triclinic Sn₂GeTeSe₃ in P1, triclinic, ordered, space group P1, 46% unlike pairs
functional: PET-OMat-S (machine-learned potential)
V/N: 28.4 Å3/atom

trigonal MgAl₂GeO₆ in P-3m1, trigonal
functional: r²SCAN+D3(BJ)
V/N: 10.4 Å3/atom

tetragonal Pb₄SnSe₃Te₂ in I4mm, tetragonal, (001) plane strained biaxially by -2%
functional: PBEsol
E(ε) − E(0): 11.10 meV per atom
mean in-plane stress (negative in compression): -3.061 GPa

tetragonal LaRhNiSnSb in P4/nmm, tetragonal, (100) plane strained biaxially by -2%
functional: PBEsol+DMFT
largest long-lived d-shell local moment in the paramagnetic state: 0.146 μ_B
maximum equal-time d-shell moment: 1.173 μ_B
effective mass enhancement: 1.152

trigonal Ca₂SnTe₃ in P-3m1, trigonal
functional: HSE06
theoretical smallest direct gap: 1.772 eV
directionally averaged hole effective mass (harmonic mean): 0.374 mₑ
Voigt–Reuss–Hill shear modulus: 25.07 GPa
VRH Young's modulus: 62.36 GPa
elastic stiffness c11: 71.04 GPa
elastic stiffness c12: 20.39 GPa

hexagonal HgSnSeTe in P6₃mc, hexagonal
functional: vdW-DF
remark: doubtful
m_e*: 0.31 mₑ

triclinic C₁₀H₄N₂S₂ in P-1, triclinic, under biaxial strain of +1% in the (010) plane, other dimensions fixed
functional: rVV10
directionally averaged hole effective mass (harmonic mean): 1.867 mₑ
E(ε) − E(0): 0.241 meV per atom
mean in-plane stress (negative in compression): 0.302 GPa

tetragonal Sr₄WSnO₈ in P4/mmm, tetragonal, [100] axis strained uniaxially by +1.5%
functional: PBEsol
density of states within about 0.4 eV of the Fermi energy: 0.213 states/eV per atom
E(ε) − E(0): 2.263 meV per atom
stress along the uniaxial loading direction (positive for tension): 3.409 GPa